Relaxed structures from a DFT study of these cases:
- an O vacancy with added 2 F near the interface of amorphous Al2O3 on β-Ga2O3(-201)
- an O vacancy near the interface of amorphous Al2O3 on β-Ga2O3(-201)

They can include metastable forms and reference structures, such as a clean host or a free molecule. Learned potentials proposed many of the starting structures, and made any amorphous part.

A periodic cell (Al48F2Ga60O161), relaxed in r2SCAN:
271
Lattice="10.5862 0 0 0.3246 10.5813 0 0 0 25.3893" pbc="T T T"
Al 0.445 9.971 0.014
Ga 5.96 8.725 0.147
Ga 3.793 6.68 0.212
Ga 1.726 4.37 0.343
Ga 7.791 0.159 0.404
Ga 9.991 2.35 0.38
O 3.367 4.928 0.919
O 5.438 7.138 1.038
O 9.547 0.574 1.117
O 6.746 1.637 1.072
O 1.071 2.777 1.073
O 0.371 5.558 1.07
O 7.586 9.136 1.091
O 4.76 10.052 1.116
O 6.141 4.157 1.209
O 8.377 6.181 1.186
O 3.894 1.963 1.274
O 2.623 7.715 1.264
O 10.482 8.566 1.31
O 1.823 10.484 1.305
O 8.847 3.44 1.395
Ga 6.462 5.982 2.112
Ga 2.082 1.673 2.243
Ga 4.306 3.851 2.168
Ga 1.056 7.225 2.22
Ga 8.701 8.075 2.205
Ga 3.195 9.298 2.151
Ga 4.983 0.846 2.475
Ga 7.302 2.955 2.451
Ga 9.409 5.011 2.482
Ga 10.845 10.167 2.609
O 2.787 3.234 3.245
O 4.955 5.359 3.228
O 3.276 0.425 3.32
O 5.537 2.552 3.315
O 9.914 6.775 3.26
O 7.174 7.42 3.251
O 7.681 4.682 3.354
O 2.074 6.081 3.44
O 1.491 8.882 3.398
O 9.268 9.521 3.445
O 0.607 1.144 3.451
O 4.273 8.266 3.455
O 6.458 10.324 3.474
O 8.326 1.815 3.577
O 10.532 3.977 3.572
Ga 3.777 6.566 3.981
Ga 5.987 8.601 4.019
Ga 1.665 4.411 4.088
Ga 7.794 0.158 4.155
Ga 10.002 2.319 4.156
Ga 9.76 6.925 5.136
Ga 3.184 0.558 5.183
Ga 5.385 2.688 5.189
Ga 7.563 4.811 5.209
Ga 1.38 8.993 5.242
O 4.899 0.993 5.699
O 7.082 3.119 5.74
O 9.272 5.245 5.722
O 0.856 7.318 5.745
O 3.06 9.468 5.768
O 4.229 3.873 5.945
O 1.494 4.528 5.949
O 3.666 6.649 5.885
O 5.867 8.759 5.901
O 7.686 0.3 5.991
O 2.051 1.757 5.97
O 9.868 2.428 5.999
O 6.413 6 5.953
O 8.614 8.098 5.95
O 10.793 10.209 5.974
Ga 4.857 5.416 6.948
Ga 0.501 1.17 6.995
Ga 8.106 2.065 7.016
Ga 2.681 3.289 6.983
Ga 10.291 4.181 6.994
Ga 1.902 6.271 6.969
Ga 7.058 7.528 6.96
Ga 4.098 8.385 6.954
Ga 9.238 9.626 6.987
Ga 6.256 10.517 6.974
O 9.317 0.809 8.004
O 6.545 1.48 7.997
O 0.916 2.932 7.999
O 8.731 3.608 8.009
O 3.111 5.051 7.991
O 0.351 5.696 8.008
O 5.284 7.159 7.978
O 2.532 7.809 7.972
O 7.464 9.264 7.99
O 4.717 9.928 7.977
O 1.543 0.094 8.217
O 3.726 2.217 8.203
O 5.896 4.349 8.209
O 8.089 6.455 8.211
O 10.275 8.556 8.216
Ga 3.24 0.535 8.768
Ga 5.405 2.676 8.792
Ga 7.579 4.795 8.806
Ga 9.78 6.883 8.795
Ga 1.385 8.991 8.777
Ga 5.178 7.269 9.848
Ga 9.201 0.924 9.865
Ga 0.794 3.058 9.861
Ga 2.987 5.165 9.863
Ga 7.353 9.379 9.856
O 0.314 1.367 10.406
O 2.499 3.479 10.402
O 4.681 5.599 10.431
O 6.871 7.697 10.418
O 9.047 9.819 10.412
O 5.863 0.006 10.601
O 3.124 0.652 10.626
O 8.04 2.127 10.624
O 10.216 4.253 10.624
O 4.008 8.456 10.609
O 1.259 9.104 10.634
O 5.298 2.785 10.654
O 7.476 4.907 10.67
O 1.829 6.352 10.657
O 9.672 7.005 10.658
Ga 1.357 0.289 11.632
Ga 6.486 1.538 11.644
Ga 4.647 9.994 11.623
Ga 3.535 2.42 11.665
Ga 8.671 3.667 11.657
Ga 5.704 4.538 11.709
Ga 0.263 5.775 11.682
Ga 7.894 6.641 11.709
Ga 2.46 7.883 11.657
Ga 10.089 8.745 11.666
O 1.989 1.817 12.637
O 10.711 10.293 12.628
O 4.735 1.171 12.708
O 6.933 3.299 12.732
O 4.132 3.965 12.663
O 6.329 6.075 12.699
O 8.533 8.182 12.663
O 2.878 9.615 12.664
O 7.524 0.451 12.828
O 9.72 2.585 12.827
O 1.303 4.684 12.845
O 9.121 5.42 12.765
O 0.689 7.538 12.78
O 5.688 8.915 12.823
O 3.467 6.853 12.939
Ga 9.221 0.906 13.348
Ga 0.826 3.008 13.395
Ga 7.37 9.357 13.414
Ga 2.97 5.159 13.453
Ga 5.165 7.276 13.462
Al 2.793 9.72 14.437
Al 4.671 1.192 14.515
Al 6.891 3.369 14.535
Al 9.139 5.487 14.59
Al 0.565 7.628 14.596
O 4.452 10.132 14.935
O 6.299 1.744 14.988
O 1.301 0.238 15.142
O 8.554 3.863 15.058
O 0.192 5.958 15.105
O 9.096 0.967 15.183
O 0.747 2.914 15.223
O 5.671 4.523 15.198
O 2.169 8.219 15.155
O 3.527 2.293 15.339
O 2.887 5.042 15.26
O 8.014 6.669 15.307
O 5.335 7.36 15.305
O 7.268 9.478 15.253
O 9.991 8.741 15.393
Al 6.438 6.062 15.928
Al 1.866 1.707 16.014
Al 7.306 0.663 16.114
Al 4.073 3.879 16.076
Al 9.642 2.719 16.206
Al 5.564 9.034 16.161
Al 10.514 10.339 16.163
Al 1.359 5.125 16.435
Al 8.462 8.273 16.423
O 7.975 2.248 17.032
Al 2.347 8.276 16.962
O 5.639 0.102 17.05
O 0.12 1.357 17.123
O 10.473 4.16 17.184
O 8.72 10.179 17.233
O 1.508 6.748 17.342
O 6.739 8.046 17.332
O 3.956 9.009 17.264
O 2.645 4.118 17.406
O 6.948 5.215 17.385
O 1.05 9.432 17.445
O 2.622 1.006 17.544
O 5.104 3.474 17.634
O 9.313 7.163 17.689
Al 4.097 0.094 17.926
Al 6.977 3.359 18.082
Al 1.094 0.399 18.279
Al 8.237 5.891 18.358
Al 3.811 4.035 18.695
Al 0.322 7.378 18.684
Al 7.789 0.462 18.818
Al 10.218 4.056 18.918
O 8.464 4.192 18.98
O 6.617 1.83 19.122
Al 6.604 8.194 19.115
O 4.18 5.482 19.634
O 10.65 5.716 19.555
O 2.089 7.835 19.638
O 4.381 0.332 19.681
O 7.495 6.751 19.706
O 7.529 9.563 19.702
O 0.489 2.832 19.846
O 4.909 8.217 19.754
O 1.165 0.125 19.947
O 9.134 0.633 19.894
O 10.294 8.542 19.917
O 3.5 2.85 19.962
Al 3.573 7.07 20.151
Al 5.226 1.963 20.257
Al 1.971 3.055 20.83
Al 1.232 9.051 20.846
Al 4.434 9.6 20.833
Al 10.543 1.248 20.869
O 5.898 3.607 20.93
Al 9.044 9.536 20.851
Al 5.029 5.165 21.281
Al 0.284 5.8 21.307
Al 7.942 6.453 21.393
O 1.632 4.659 21.627
O 2.904 9.373 21.778
O 1.556 1.804 21.949
O 9.199 5.196 21.859
O 3.957 6.672 21.854
O 8.623 7.978 21.93
O 10.616 10.196 21.911
O 5.409 1.355 21.966
O 6.357 6.161 22.023
O 0.865 7.306 22.011
O 5.521 9.164 22.146
O 9.468 2.171 22.216
O 8.145 10.469 22.311
O 4.161 4.131 22.501
Al 5.567 3.018 22.707
Al 6.475 10.512 22.739
Al 8.853 3.69 22.894
Al 5.373 7.394 23.013
Al 9.307 0.567 23.136
Al 2.701 4.855 23.08
O 7.143 3.605 23.548
Al 3.067 9.442 23.569
Al 1.746 1.784 23.672
Al 0.945 7.364 23.746
Al 8.589 8.268 23.676
O 3.022 0.559 24.116
O 2.071 3.479 24.102
O 6.902 7.914 24.057
F 4.894 5.954 24.169
O 2.103 6.096 24.24
O 9.829 7.03 24.253
O 4.238 8.301 24.287
O 1.476 8.969 24.251
O 0.225 1.082 24.356
O 5.111 2.454 24.39
O 9.709 4.097 24.428
O 9.381 9.734 24.41
F 8.312 1.574 24.464
O 6.254 10.541 24.524
Al 4.452 0.968 25.166
Al 6.516 3.086 25.206
Al 9.543 5.646 25.305

A periodic cell (Al48F2Ga60O161), relaxed in r2SCAN:
271
Lattice="10.5862 0 0 0.3246 10.5813 0 0 0 25.3893" pbc="T T T"
Al 0.457 9.972 -0.001
Ga 3.753 6.773 0.148
Ga 5.993 8.696 0.179
Ga 9.945 2.365 0.314
Ga 1.747 4.3 0.347
Ga 7.759 0.19 0.413
O 3.545 4.731 0.778
O 1.063 2.733 1.04
O 0.461 5.542 1.02
O 5.413 7.09 1.023
O 7.628 9.092 1.038
O 9.553 0.562 1.096
O 4.774 9.98 1.084
O 8.424 6.158 1.177
O 3.902 1.95 1.264
O 6.028 4.177 1.331
O 2.626 7.687 1.28
O 10.491 8.546 1.303
O 1.835 10.458 1.301
O 6.629 1.348 1.369
O 8.864 3.419 1.429
Ga 2.079 1.624 2.207
Ga 6.398 5.97 2.214
Ga 1.031 7.212 2.214
Ga 8.703 8.049 2.187
Ga 3.212 9.298 2.156
Ga 7.26 2.888 2.284
Ga 5.073 0.795 2.43
Ga 4.293 3.802 2.483
Ga 9.329 4.985 2.502
Ga 10.828 10.156 2.596
O 7.152 7.411 3.243
O 3.297 0.413 3.293
O 2.694 3.221 3.26
O 7.608 4.675 3.343
O 4.876 5.396 3.325
O 9.9 6.753 3.258
O 0.594 1.131 3.438
O 5.479 2.553 3.392
O 2.053 6.05 3.408
O 1.483 8.864 3.393
O 9.25 9.509 3.428
O 4.262 8.256 3.466
O 8.278 1.831 3.584
O 10.483 3.973 3.577
O 6.426 10.273 3.564
Ga 3.695 6.609 4.043
Ga 7.778 0.158 4.14
Ga 9.965 2.297 4.13
Ga 1.589 4.415 4.112
Ga 5.973 8.568 4.069
Ga 9.745 6.91 5.14
Ga 3.184 0.538 5.158
Ga 7.542 4.785 5.204
Ga 1.369 8.982 5.238
Ga 5.396 2.645 5.26
O 4.882 0.961 5.745
O 9.251 5.229 5.719
O 0.851 7.298 5.734
O 7.084 3.106 5.782
O 3.053 9.452 5.766
O 3.63 6.645 5.922
O 8.596 8.079 5.949
O 5.845 8.721 5.939
O 7.682 0.282 5.993
O 2.056 1.739 5.962
O 9.868 2.412 5.988
O 4.221 3.856 5.959
O 1.478 4.521 5.961
O 6.397 5.979 5.959
O 10.784 10.193 5.97
Ga 0.499 1.158 6.978
Ga 8.112 2.04 7.024
Ga 2.673 3.27 6.988
Ga 10.278 4.165 6.993
Ga 4.846 5.398 6.967
Ga 1.883 6.266 6.995
Ga 7.046 7.502 6.975
Ga 4.08 8.378 6.985
Ga 9.225 9.613 6.979
Ga 6.252 10.491 6.994
O 9.317 0.793 8.004
O 6.544 1.459 8.008
O 0.914 2.92 7.995
O 8.735 3.587 8.022
O 3.097 5.038 8.002
O 0.332 5.684 8.01
O 5.269 7.134 7.995
O 2.511 7.805 7.989
O 7.459 9.245 7.998
O 4.71 9.907 8.005
O 1.535 0.088 8.213
O 3.722 2.205 8.212
O 5.89 4.33 8.22
O 8.079 6.436 8.216
O 10.262 8.544 8.209
Ga 3.23 0.526 8.772
Ga 5.403 2.656 8.802
Ga 7.575 4.772 8.81
Ga 9.767 6.875 8.8
Ga 1.363 8.993 8.782
Ga 9.197 0.919 9.865
Ga 0.789 3.051 9.858
Ga 2.984 5.155 9.873
Ga 5.175 7.257 9.862
Ga 7.35 9.372 9.864
O 0.31 1.362 10.405
O 2.493 3.469 10.406
O 4.677 5.587 10.442
O 6.87 7.689 10.424
O 9.045 9.813 10.413
O 5.861 0 10.606
O 3.119 0.645 10.628
O 8.035 2.122 10.623
O 10.214 4.249 10.622
O 4.005 8.447 10.616
O 1.253 9.102 10.636
O 5.295 2.776 10.66
O 7.473 4.9 10.674
O 1.826 6.347 10.658
O 9.669 7.002 10.66
Ga 1.354 0.286 11.632
Ga 6.484 1.532 11.648
Ga 4.644 9.988 11.625
Ga 3.534 2.412 11.668
Ga 8.669 3.662 11.655
Ga 5.703 4.531 11.717
Ga 0.26 5.771 11.68
Ga 7.893 6.636 11.714
Ga 2.457 7.878 11.659
Ga 10.087 8.742 11.67
O 1.987 1.811 12.64
O 10.709 10.291 12.63
O 4.734 1.167 12.71
O 6.934 3.297 12.734
O 4.13 3.957 12.666
O 6.328 6.07 12.705
O 8.532 8.178 12.665
O 2.877 9.612 12.662
O 7.523 0.447 12.827
O 9.718 2.582 12.821
O 1.301 4.682 12.841
O 9.124 5.421 12.763
O 0.69 7.539 12.778
O 5.686 8.911 12.826
O 3.467 6.849 12.94
Ga 9.219 0.905 13.346
Ga 0.823 3.006 13.387
Ga 2.968 5.155 13.449
Ga 7.368 9.354 13.415
Ga 5.163 7.272 13.468
Al 2.797 9.726 14.431
Al 4.674 1.196 14.516
Al 6.898 3.373 14.538
Al 9.147 5.494 14.588
Al 0.572 7.635 14.594
O 4.453 10.137 14.933
O 6.303 1.748 14.984
O 1.3 0.238 15.137
O 8.561 3.872 15.052
O 0.199 5.967 15.103
O 2.176 8.226 15.15
O 9.094 0.972 15.179
O 0.746 2.91 15.212
O 5.677 4.526 15.2
O 3.531 2.298 15.34
O 2.891 5.043 15.254
O 8.019 6.673 15.305
O 5.34 7.363 15.311
O 7.274 9.479 15.252
O 9.995 8.749 15.386
Al 6.444 6.061 15.926
Al 1.865 1.709 16.002
Al 7.31 0.677 16.117
Al 4.077 3.884 16.081
Al 9.646 2.729 16.2
Al 5.574 9.039 16.161
Al 10.513 10.347 16.158
Al 1.375 5.141 16.434
Al 8.466 8.28 16.412
O 5.643 0.114 17.037
O 7.981 2.27 17.023
Al 2.357 8.292 16.955
O 0.12 1.362 17.116
O 10.492 4.167 17.171
O 8.727 10.19 17.23
O 1.522 6.766 17.332
O 6.752 8.061 17.334
O 3.965 9.021 17.263
O 2.667 4.151 17.409
O 6.953 5.228 17.389
O 1.048 9.436 17.445
O 2.618 1.012 17.53
O 5.116 3.481 17.638
O 9.325 7.176 17.677
Al 4.1 0.114 17.903
Al 6.989 3.37 18.099
Al 1.092 0.409 18.273
Al 8.251 5.902 18.348
Al 3.837 4.082 18.7
Al 0.335 7.398 18.66
Al 7.818 0.464 18.822
Al 10.242 4.068 18.904
O 8.49 4.21 18.974
O 6.65 1.824 19.114
Al 6.639 8.21 19.114
O 10.705 5.727 19.519
O 4.172 5.55 19.618
O 2.116 7.875 19.629
O 4.387 0.382 19.653
O 7.53 6.764 19.705
O 7.561 9.571 19.711
O 0.494 2.829 19.83
O 4.946 8.274 19.76
O 1.199 0.132 19.94
O 9.177 0.624 19.879
O 3.487 2.87 19.927
O 10.316 8.529 19.926
Al 3.603 7.134 20.142
Al 5.225 2.012 20.206
Al 1.976 3.045 20.79
O 5.838 3.679 20.753
Al 1.258 9.067 20.84
Al 4.446 9.671 20.809
Al 10.57 1.243 20.868
Al 9.076 9.541 20.858
Al 5.069 5.23 21.239
Al 0.337 5.827 21.266
Al 8.008 6.443 21.386
O 1.664 4.658 21.591
O 9.296 5.224 21.822
O 4.039 6.754 21.844
O 2.941 9.397 21.776
O 5.445 1.429 21.929
O 1.625 1.802 21.933
O 8.65 7.985 21.944
O 10.655 10.182 21.903
O 6.394 6.237 21.996
O 0.936 7.3 22.016
O 5.551 9.277 22.13
O 9.568 2.15 22.206
O 8.19 10.505 22.289
O 4.237 4.216 22.499
Al 5.703 3.078 22.633
Al 6.209 0.037 22.722
Al 8.902 3.682 22.828
Al 5.478 7.564 22.856
Al 2.705 4.826 23.026
Al 9.349 0.569 23.143
O 7.224 3.699 23.15
Al 3.116 9.439 23.564
Al 1.793 1.754 23.655
Al 0.992 7.354 23.75
Al 8.632 8.254 23.693
O 6.907 7.955 24.035
O 3.1 0.553 24.111
O 2.119 3.471 24.08
O 2.244 6.112 24.224
O 9.876 6.995 24.249
O 4.278 8.187 24.217
O 0.278 1.051 24.338
O 1.54 8.948 24.269
O 5.061 2.62 24.364
O 9.761 4.05 24.414
F 5.128 5.595 24.387
O 9.431 9.713 24.382
O 5.976 0.049 24.501
F 8.348 1.574 24.49
Al 4.549 1.052 25.148
Al 5.063 4.09 25.259
Al 9.58 5.596 25.3

A periodic cell (Al48F2Ga60O161, charge +1, net moment 1 μB), relaxed in r2SCAN:
271
Lattice="10.5862 0 0 0.3246 10.5813 0 0 0 25.3893" pbc="T T T"
Al 0.437 9.982 0.002
Ga 3.728 6.774 0.157
Ga 5.984 8.68 0.203
Ga 9.903 2.35 0.331
Ga 7.724 0.205 0.393
Ga 1.701 4.301 0.402
O 3.468 4.753 0.856
O 1.017 2.728 1.049
O 0.408 5.541 1.006
O 5.395 7.075 1.014
O 7.616 9.105 1.035
O 9.519 0.571 1.082
O 4.768 10.002 1.064
O 3.894 1.982 1.243
O 8.383 6.171 1.175
O 2.603 7.706 1.274
O 10.473 8.564 1.297
O 1.816 10.474 1.298
O 6.602 1.368 1.359
O 8.828 3.442 1.403
O 5.973 4.172 1.377
Ga 2.058 1.636 2.216
Ga 6.389 5.977 2.224
Ga 1.012 7.239 2.228
Ga 8.683 8.067 2.198
Ga 3.19 9.314 2.158
Ga 7.242 2.9 2.296
Ga 5.059 0.822 2.448
Ga 9.312 4.999 2.496
Ga 4.28 3.839 2.595
Ga 10.809 10.167 2.601
O 7.133 7.428 3.238
O 3.286 0.431 3.283
O 2.663 3.229 3.272
O 7.595 4.682 3.343
O 9.884 6.766 3.252
O 0.573 1.14 3.434
O 5.459 2.554 3.423
O 4.872 5.436 3.365
O 2.04 6.058 3.397
O 1.47 8.876 3.393
O 9.234 9.522 3.425
O 4.25 8.275 3.45
O 8.267 1.837 3.571
O 10.465 3.978 3.56
O 6.416 10.282 3.554
Ga 7.764 0.169 4.147
Ga 9.949 2.308 4.139
Ga 1.559 4.434 4.122
Ga 3.667 6.643 4.058
Ga 5.958 8.582 4.076
Ga 9.736 6.913 5.145
Ga 3.175 0.541 5.162
Ga 7.536 4.789 5.211
Ga 1.359 8.987 5.247
Ga 5.397 2.635 5.301
O 4.875 0.948 5.746
O 9.249 5.229 5.711
O 0.847 7.297 5.724
O 7.089 3.104 5.781
O 3.049 9.451 5.755
O 3.617 6.654 5.927
O 8.586 8.084 5.944
O 5.835 8.723 5.94
O 7.674 0.286 5.994
O 2.048 1.744 5.957
O 9.862 2.417 5.99
O 4.213 3.86 5.955
O 1.467 4.528 5.965
O 6.39 5.981 5.96
O 10.773 10.2 5.965
Ga 0.494 1.161 6.98
Ga 8.109 2.042 7.035
Ga 2.666 3.274 6.99
Ga 10.27 4.169 7.001
Ga 4.839 5.402 6.969
Ga 1.874 6.271 7.004
Ga 7.039 7.502 6.976
Ga 4.071 8.382 6.993
Ga 9.218 9.615 6.98
Ga 6.246 10.488 7.005
O 9.313 0.793 8.005
O 6.534 1.463 8.004
O 0.911 2.921 7.995
O 8.73 3.59 8.024
O 3.092 5.04 8.001
O 0.324 5.689 8.009
O 5.263 7.134 7.994
O 2.501 7.811 7.987
O 7.454 9.245 7.998
O 4.702 9.907 8.008
O 1.531 0.089 8.208
O 3.718 2.206 8.206
O 5.886 4.329 8.216
O 8.075 6.436 8.212
O 10.256 8.544 8.204
Ga 3.224 0.528 8.772
Ga 5.396 2.658 8.806
Ga 7.569 4.774 8.812
Ga 9.759 6.877 8.802
Ga 1.355 8.998 8.783
Ga 9.202 0.911 9.868
Ga 0.794 3.043 9.86
Ga 2.989 5.146 9.874
Ga 5.18 7.248 9.863
Ga 7.355 9.362 9.866
O 0.315 1.354 10.407
O 2.498 3.46 10.408
O 4.682 5.578 10.443
O 6.874 7.68 10.426
O 9.05 9.806 10.414
O 3.124 0.64 10.628
O 8.04 2.114 10.623
O 10.219 4.241 10.621
O 4.009 8.439 10.612
O 1.256 9.096 10.636
O 6.19 10.573 10.605
O 5.298 2.77 10.661
O 7.477 4.893 10.674
O 1.83 6.338 10.655
O 9.67 6.994 10.661
Ga 1.36 0.277 11.632
Ga 6.489 1.524 11.643
Ga 4.648 9.979 11.618
Ga 3.539 2.404 11.67
Ga 8.675 3.654 11.65
Ga 5.708 4.523 11.716
Ga 0.266 5.762 11.676
Ga 7.899 6.625 11.716
Ga 2.463 7.868 11.652
Ga 10.092 8.733 11.669
O 1.996 1.798 12.645
O 10.716 10.28 12.632
O 4.743 1.159 12.711
O 6.941 3.288 12.732
O 4.138 3.946 12.672
O 6.336 6.058 12.709
O 8.539 8.167 12.666
O 2.886 9.603 12.657
O 7.526 0.442 12.829
O 9.721 2.577 12.824
O 1.306 4.673 12.842
O 9.13 5.407 12.768
O 0.697 7.526 12.771
O 5.687 8.903 12.826
O 3.471 6.839 12.938
Ga 9.225 0.898 13.337
Ga 0.83 2.996 13.381
Ga 2.973 5.145 13.445
Ga 7.372 9.345 13.399
Ga 5.168 7.26 13.461
Al 2.813 9.711 14.422
Al 4.69 1.188 14.512
Al 6.907 3.364 14.527
Al 9.161 5.473 14.59
Al 0.584 7.618 14.581
O 4.467 10.13 14.94
O 6.318 1.742 14.995
O 1.314 0.211 15.145
O 8.566 3.851 15.073
O 0.213 5.952 15.106
O 2.192 8.208 15.136
O 9.106 0.963 15.175
O 0.758 2.884 15.208
O 5.69 4.515 15.206
O 7.285 9.469 15.241
O 3.547 2.285 15.349
O 2.898 5.024 15.253
O 8.037 6.659 15.306
O 5.354 7.35 15.306
O 10.013 8.732 15.377
Al 6.461 6.053 15.922
Al 1.88 1.687 15.994
Al 7.332 0.646 16.093
Al 4.093 3.876 16.072
Al 5.592 9.024 16.147
Al 10.526 10.327 16.148
Al 9.671 2.701 16.194
Al 1.391 5.134 16.429
Al 8.485 8.267 16.397
Al 2.377 8.274 16.931
O 5.669 0.097 17.047
O 0.137 1.336 17.114
O 8.014 2.213 17.066
O 10.518 4.146 17.165
O 8.754 10.165 17.21
O 1.547 6.756 17.331
O 6.77 8.047 17.323
O 3.981 9 17.256
O 2.697 4.16 17.425
O 6.98 5.216 17.389
O 2.632 0.998 17.531
O 1.061 9.399 17.454
O 5.149 3.476 17.643
O 9.339 7.175 17.677
Al 4.111 0.091 17.881
Al 7.022 3.372 18.072
Al 1.107 0.381 18.266
Al 8.269 5.905 18.352
Al 0.352 7.415 18.637
Al 3.878 4.095 18.69
Al 7.857 0.504 18.775
Al 10.274 4.067 18.895
O 8.516 4.208 18.98
Al 6.663 8.237 19.094
O 6.67 1.858 19.151
O 10.727 5.733 19.5
O 4.394 0.364 19.639
O 4.239 5.532 19.655
O 7.53 6.777 19.704
O 2.138 7.856 19.651
O 7.585 9.604 19.682
O 9.219 0.642 19.842
O 0.557 2.837 19.82
O 4.969 8.279 19.753
O 1.236 0.12 19.938
O 10.332 8.528 19.927
O 3.587 2.9 19.965
Al 3.639 7.132 20.129
Al 5.232 1.936 20.193
Al 10.616 1.242 20.842
Al 2.026 3.062 20.798
Al 1.273 9.056 20.848
Al 9.092 9.575 20.83
Al 4.448 9.664 20.81
O 5.895 3.689 20.877
Al 0.356 5.862 21.238
Al 5.073 5.282 21.312
Al 8.017 6.494 21.379
O 1.656 4.67 21.599
O 9.3 5.255 21.787
O 4.077 6.782 21.847
O 2.953 9.399 21.788
O 5.376 1.403 21.93
O 1.68 1.818 21.939
O 8.642 8.031 21.946
O 10.667 10.2 21.89
O 0.936 7.32 22.024
O 6.429 6.236 22.054
O 5.575 9.278 22.118
O 9.622 2.166 22.168
O 8.196 10.57 22.248
O 4.174 4.208 22.477
Al 6.222 0.038 22.713
Al 5.541 3.02 22.677
Al 8.972 3.698 22.728
O 7.201 3.599 22.85
Al 5.494 7.598 22.868
Al 9.359 0.589 23.123
Al 2.656 4.827 23.059
Al 3.109 9.442 23.576
Al 1.791 1.756 23.669
Al 8.628 8.271 23.699
Al 0.977 7.37 23.759
O 6.905 7.97 24.048
O 3.102 0.557 24.121
O 2.103 3.479 24.122
O 2.232 6.132 24.229
O 9.859 7.013 24.247
O 4.278 8.189 24.22
O 0.264 1.067 24.33
O 1.526 8.965 24.271
O 5.076 2.62 24.383
O 9.641 4.088 24.361
F 5.067 5.474 24.431
O 9.412 9.742 24.364
O 5.997 0.07 24.488
F 8.333 1.625 24.455
Al 4.549 1.01 25.181
Al 9.53 5.614 25.292
Al 4.913 4.019 25.386
